First-principles data

Formula; Case; Theory; Remark; Result
4-layer stack of BN in Ab Ca Ac Ca stacking; atomic planes listed from the bottom, A/B/C for anions and a/b/c for cations; LDA; "not checked against measurements; the LDA lacks long-range dispersion"; interlayer binding energy (per interface) 10.15 meV/Å²
a bilayer of WSSe (S-W-Se from the bottom) on MoSe2 sliding from AbA BaB to AbA CbC stacking; sites lettered from the bottom, anions in capitals, strained to a common lattice; r2SCAN+rVV10; not checked against measurements; "interlayer binding energy (in AbA BaB stacking) 21.68 meV/Å²; sliding barrier (out of AbA BaB stacking) 22.04 meV per unit cell; sliding barrier per area (out of AbA BaB stacking) 2.384 meV/Å²; sliding barrier (out of AbA CbC stacking) 5.68 meV per unit cell; peak interlayer shear stress (out of AbA BaB stacking) 527 MPa"